Calculated properties

Within r2SCAN+U, Sr2CoWO6 in C2/m, #12 is found to have a conduction-band effective mass of 1.90 m0. Within r2SCAN meta-GGA, PbAlO(AsO4) in C2/c, #15 is found to have a conduction-band effective mass of 1.10 m0.